Calculated properties

Compound & Space group & Functional & Reflectance (450 nm) [%] & Reflectance (550 nm) [%] & Reflectance (633 nm) [%] & Reflectance (650 nm) [%] \\
\hline
CCaSi$_2$W$_2$ & #123 & r²SCAN & 47 & 54 & 51 & 52 \\
RhZn$_4$Zr & #216 & r²SCAN & 53 & 53 & 57 & 57 \\